DFT results

the gas-phase protolysis Al(C2H5)F2 + HF → AlF3 + C2H6 by transition-state theory with Eckart tunneling on r2SCAN-D4//ωB97X-D3(BJ) (remark: the same calculation in ωB97M-V missed its lab check on rates; overstated, as the saddle lies below the reactants) → log₁₀ of the rate coefficient in cm³ molecule⁻¹ s⁻¹ at 100 °C in the high-pressure limit -9.3, log₁₀ of the rate coefficient in cm³ molecule⁻¹ s⁻¹ at 200 °C in the high-pressure limit -9.5, log₁₀ of the rate coefficient in cm³ molecule⁻¹ s⁻¹ at 300 °C in the high-pressure limit -10.0, log₁₀ of the rate coefficient in cm³ molecule⁻¹ s⁻¹ at 400 °C in the high-pressure limit -10.3
hydroxylated α-Al2O3(0001) (15.3 bridging OH/nm²), band of the C-H stretch of CH bonded to two C and Ru (5 modes per cell) at the reacting site after the step O-H* + RuCp2 → O-Ru(C5H5)* + CpH, simulation cell of 1.4 nm² by r2SCAN+rVV10 (remark: such values missed their lab check in r2SCAN+rVV10; the product may have lower forms) → harmonic vibrational frequency of the band's lowest mode 3168 cm-1, max. harmonic freq. in the band 3209 cm-1
Pd2Al3 in P-3m1, free-standing 0.58 nm diameter [2-1-10] nanowire, 7 atoms per repeat, as Al4Pd3 by PBEsol on rescaled r2SCAN geometries → DOS at EF 0.609 states/(eV atom)
cubic aluminum arsenide, chromium replacing aluminum, N↑ − N↓ equivalent to 3 μB at q = 0 and 4 μB at q = -1 by r²SCAN (remark: such energies were too low in their lab check) → vertical transition energy for radiative electron capture, initial charge state 0 0.59 eV, vertical excitation energy from the defect level to the CBM, initial charge state -1 0.94 eV, Eem for hole capture at q = -1 (vertical, if radiative) 0.87 eV, Franck-Condon photoionization energy for hole release from charge 0 1.22 eV